Computed values

Ba₂Rh₂Sn₃ intermetallic (space group No. 12)
functional: r²SCAN
absorption of a small sphere in water (400 to 700 nm): 19 μm²/μm³
absorption of a small sphere in water (700 to 1350 nm): 7.6 μm²/μm³

Pd₅AuSn₃ intermetallic (space group No. 193)
functional: r²SCAN
absorption of a small sphere in water (400 to 700 nm): 22 μm²/μm³
absorption of a small sphere in water (700 to 1350 nm): 5.6 μm²/μm³

BaMgPdSn₂ intermetallic (space group No. 119)
functional: r²SCAN
absorption of a small sphere in water (400 to 700 nm): 20 μm²/μm³
absorption of a small sphere in water (700 to 1350 nm): 10 μm²/μm³

CrRhPd₂ intermetallic (space group No. 123)
functional: r²SCAN
absorption of a small sphere in water (400 to 700 nm): 16 μm²/μm³
absorption of a small sphere in water (700 to 1350 nm): 2.6 μm²/μm³

La6SbP2S3 (space group C2/m)
functional: r²SCAN+rVV10
absorption of a small sphere in water (400 to 700 nm): 10 μm²/μm³
absorption of a small sphere in water (700 to 1350 nm): 21 μm²/μm³

V₄Mo₄Cr intermetallic (space group No. 139)
functional: r²SCAN
absorption of a small sphere in water (400 to 700 nm): 9.5 μm²/μm³
absorption of a small sphere in water (700 to 1350 nm): 3.7 μm²/μm³

Mn₂RhPt intermetallic (space group No. 139)
functional: r²SCAN
absorption of a small sphere in water (400 to 700 nm): 8.5 μm²/μm³
absorption of a small sphere in water (700 to 1350 nm): 3.5 μm²/μm³

ZnGa₁₂Al₇ intermetallic (space group No. 148)
functional: r²SCAN
absorption of a small sphere in water (400 to 700 nm): 2.9 μm²/μm³
absorption of a small sphere in water (700 to 1350 nm): 0.77 μm²/μm³

CaIrZnAl (space group Amm2)
functional: r²SCAN
absorption of a small sphere in water (400 to 700 nm): 19 μm²/μm³
absorption of a small sphere in water (700 to 1350 nm): 5.9 μm²/μm³

Zr2Ir2Zn (space group Immm)
functional: r²SCAN
absorption of a small sphere in water (400 to 700 nm): 14 μm²/μm³
absorption of a small sphere in water (700 to 1350 nm): 4.9 μm²/μm³

bismuth telluride Bi₂Te (space group No. 141)
functional: r²SCAN+rVV10
absorption of a small sphere in water (400 to 700 nm): 17 μm²/μm³
absorption of a small sphere in water (700 to 1350 nm): 4.8 μm²/μm³

yttrium platinum aluminum silicide Y₂Pt₄Al₃Si (space group No. 115)
functional: r²SCAN
absorption of a small sphere in water (400 to 700 nm): 23 μm²/μm³
absorption of a small sphere in water (700 to 1350 nm): 5.2 μm²/μm³

Pd₅CuAu₆ intermetallic (space group No. 65)
functional: r²SCAN
absorption of a small sphere in water (400 to 700 nm): 21 μm²/μm³
absorption of a small sphere in water (700 to 1350 nm): 4.3 μm²/μm³

CaY₂Pd intermetallic (space group No. 123)
functional: r²SCAN
absorption of a small sphere in water (400 to 700 nm): 42 μm²/μm³
absorption of a small sphere in water (700 to 1350 nm): 7.1 μm²/μm³

strontium gold silicide SrAu₂Si₂ (space group No. 139)
functional: r²SCAN
absorption of a small sphere in water (400 to 700 nm): 22 μm²/μm³
absorption of a small sphere in water (700 to 1350 nm): 5.9 μm²/μm³

Ag₅Al intermetallic (space group No. 8)
functional: r²SCAN
absorption of a small sphere in water (400 to 700 nm): 22 μm²/μm³
absorption of a small sphere in water (700 to 1350 nm): 2.1 μm²/μm³